Simulation summary

We ran r²SCAN, initial state alone on hexagonal SrPd3In2 in P6/mmm, no. 191 (element: Pd) and found that its mean initial-state Pd 3d5/2 core-level binding energy is 335.55 eV and its largest initial-state Pd 3d5/2 core-level shift between any two sites is 0.00 eV. When tetragonal ScPdIn2 in I4/mmm, no. 139 (element: Pd) is calculated with r²SCAN, initial state alone, the mean initial-state Pd 3d5/2 core-level binding energy is 335.71 eV and the largest initial-state Pd 3d5/2 core-level shift between any two sites is 0.00 eV.